Formula & Symmetry & Functional & Result \\
\hline
tetragonal Sn₃ZnNi₄La₂ & P4̄m2 & r2SCAN & imaginary part of the interband dielectric function at 0.5 eV 70; imaginary part of the interband dielectric function at 0.75 eV 32; imaginary part of the interband dielectric function at 1 eV 22; imaginary part of the interband dielectric function at 1.25 eV 19; imaginary part of the interband dielectric function at 1.5 eV 19; imaginary part of the interband dielectric function at 2 eV 12 \\
tetragonal Ga₅PtIr₄ & P4/mmm & r2SCAN & imaginary part of the interband dielectric function at 0.5 eV 48; imaginary part of the interband dielectric function at 0.75 eV 42; imaginary part of the interband dielectric function at 1 eV 29; imaginary part of the interband dielectric function at 1.25 eV 17; imaginary part of the interband dielectric function at 1.5 eV 14; imaginary part of the interband dielectric function at 2 eV 13 \\
monoclinic Sn₂Pd₄Ba₃ & C2/m & r2SCAN & imaginary part of the interband dielectric function at 3 eV 6.9; imaginary part of the interband dielectric function at 5 eV 5.4 \\
hexagonal Al₃In₂RhY₃ & P6̄2m & r2SCAN & imaginary part of the interband dielectric function at 3 eV 15; imaginary part of the interband dielectric function at 5 eV 8.7 \\
tetragonal Ir₂TaCa & P4/mmm & r2SCAN & imaginary part of the interband dielectric function at 0.5 eV 32; imaginary part of the interband dielectric function at 0.75 eV 30; imaginary part of the interband dielectric function at 1 eV 27; imaginary part of the interband dielectric function at 1.25 eV 27; imaginary part of the interband dielectric function at 1.5 eV 31; imaginary part of the interband dielectric function at 2 eV 15 \\
rhombohedral Y₃La₅As₈ & R3̄m & r2SCAN+rVV10 & imaginary part of the interband dielectric function at 3 eV 9.2; imaginary part of the interband dielectric function at 5 eV 8.6 \\
monoclinic Sn₅Pd₂La₄ & C2/m & r2SCAN & imaginary part of the interband dielectric function at 0.5 eV 38; imaginary part of the interband dielectric function at 0.75 eV 27; imaginary part of the interband dielectric function at 1 eV 26; imaginary part of the interband dielectric function at 1.25 eV 23; imaginary part of the interband dielectric function at 1.5 eV 22; imaginary part of the interband dielectric function at 2 eV 21 \\
tetragonal ZnZrY₂ & P4/mmm & r2SCAN & imaginary part of the interband dielectric function at 3 eV 14; imaginary part of the interband dielectric function at 5 eV 5.3 \\
monoclinic PbBa₄TeBr₂ & P2/m & r2SCAN+rVV10 & imaginary part of the interband dielectric function at 3 eV 3.6; imaginary part of the interband dielectric function at 5 eV 5.0 \\
rhombohedral ScYTeSe & R3m & r2SCAN & imaginary part of the interband dielectric function at 3 eV 5.7; imaginary part of the interband dielectric function at 5 eV 7.3 \\
tetragonal RhCoVGe & I4̄m2 & r2SCAN & imaginary part of the interband dielectric function at 3 eV 25; imaginary part of the interband dielectric function at 5 eV 10 \\
tetragonal Ru₅Y₂SiB₂ & P4/mbm & r2SCAN & imaginary part of the interband dielectric function at 3 eV 15; imaginary part of the interband dielectric function at 5 eV 11 \\
Pd5AuAl3 & P63/mcm & r2SCAN & imaginary part of the interband dielectric function at 3 eV 8.3; imaginary part of the interband dielectric function at 5 eV 5.6 \\
tetragonal Ir₂KAs₂ & I4/mmm & r2SCAN & imaginary part of the interband dielectric function at 3 eV 12; imaginary part of the interband dielectric function at 5 eV 5.2 \\
tetragonal Ga₂AgIr₂ & P4/mbm & r2SCAN & imaginary part of the interband dielectric function at 0.5 eV 51; imaginary part of the interband dielectric function at 0.75 eV 41; imaginary part of the interband dielectric function at 1 eV 29; imaginary part of the interband dielectric function at 1.25 eV 24; imaginary part of the interband dielectric function at 1.5 eV 21; imaginary part of the interband dielectric function at 2 eV 13 \\
PdAu2Sn4 & R-3m & r2SCAN & imaginary part of the interband dielectric function at 0.5 eV 75; imaginary part of the interband dielectric function at 0.75 eV 54; imaginary part of the interband dielectric function at 1 eV 57; imaginary part of the interband dielectric function at 1.25 eV 33; imaginary part of the interband dielectric function at 1.5 eV 26; imaginary part of the interband dielectric function at 2 eV 24 \\
cubic ordered Hf₀.₂₅Ti₀.₇₅N & Pm3̄m & r2SCAN & imaginary part of the interband dielectric function at 0.5 eV 24; imaginary part of the interband dielectric function at 0.75 eV 5.8; imaginary part of the interband dielectric function at 1 eV 3.6; imaginary part of the interband dielectric function at 1.25 eV 3.0; imaginary part of the interband dielectric function at 1.5 eV 1.5; imaginary part of the interband dielectric function at 2 eV 1.3 \\
tetragonal GaPd₃Y₂Si₄ & P4̄m2 & r2SCAN & imaginary part of the interband dielectric function at 0.5 eV 53; imaginary part of the interband dielectric function at 0.75 eV 27; imaginary part of the interband dielectric function at 1 eV 19; imaginary part of the interband dielectric function at 1.25 eV 18; imaginary part of the interband dielectric function at 1.5 eV 16; imaginary part of the interband dielectric function at 2 eV 17 \\
tetragonal InZn₂AuSr & I4mm & r2SCAN & imaginary part of the interband dielectric function at 0.5 eV 35; imaginary part of the interband dielectric function at 0.75 eV 18; imaginary part of the interband dielectric function at 1 eV 31; imaginary part of the interband dielectric function at 1.25 eV 37; imaginary part of the interband dielectric function at 1.5 eV 25; imaginary part of the interband dielectric function at 2 eV 20 \\
hexagonal Be (beryllium) & P6₃/mmc & r2SCAN & imaginary part of the interband dielectric function at 3 eV 17; imaginary part of the interband dielectric function at 5 eV 18 \\
orthorhombic ZnBiBa₂O₅ & Cmc2₁ & r2SCAN & imaginary part of the interband dielectric function at 3 eV 1.4; imaginary part of the interband dielectric function at 5 eV 3.6 \\
monoclinic BiAgPd₃ & P2₁/m & r2SCAN & imaginary part of the interband dielectric function at 0.5 eV 60; imaginary part of the interband dielectric function at 0.75 eV 45; imaginary part of the interband dielectric function at 1 eV 38; imaginary part of the interband dielectric function at 1.25 eV 33; imaginary part of the interband dielectric function at 1.5 eV 24; imaginary part of the interband dielectric function at 2 eV 18 \\
hexagonal AuTa₄SiC₂ & P6̄m2 & r2SCAN & imaginary part of the interband dielectric function at 0.5 eV 36; imaginary part of the interband dielectric function at 0.75 eV 39; imaginary part of the interband dielectric function at 1 eV 40; imaginary part of the interband dielectric function at 1.25 eV 41; imaginary part of the interband dielectric function at 1.5 eV 38; imaginary part of the interband dielectric function at 2 eV 18 \\
tetragonal Mg₅Sr₂As₃N₂ & I4/mmm & r2SCAN & imaginary part of the interband dielectric function at 0.5 eV 18; imaginary part of the interband dielectric function at 0.75 eV 9.5; imaginary part of the interband dielectric function at 1 eV 5.4; imaginary part of the interband dielectric function at 1.25 eV 2.8; imaginary part of the interband dielectric function at 1.5 eV 1.7; imaginary part of the interband dielectric function at 2 eV 0.93 \\